Crystal, Symmetry, System, Theory, Remark, Result
V6PtGa, Pm-3, -, r2SCAN meta-GGA, -, modulus of the V atomic spin moment with SO coupling 0.56 μB
MgBeO2, Pna21, "Li_Be, in the growth that favours it most", r2SCAN with HSE06 band edges, further charges may be stable, formation energy at the VBM for charge state +1 1.38 eV; formation energy at the VBM for charge state 0 1.26 eV; formation energy at the VBM for charge state -1 3.31 eV
α-Al2O3, -, Ca_Al-Va_Al pair, r2SCAN meta-GGA, Ca_Al–v_Al(-1) can rearrange into a lower defect; Ca_Al–v_Al can rearrange into a lower defect; v_Al can rearrange into a lower defect, "binding energy of the complex (Ca_Al^-1 + Va_Al^0 ⇌ (Ca_Al-Va_Al)^-1, positive means attraction) 0.62 eV"
Ba2VN3, Cmce, "Ni_V, in the growth that favours it most", r2SCAN with HSE06 band edges, -, formation energy at the VBM for charge state -3 7.77 eV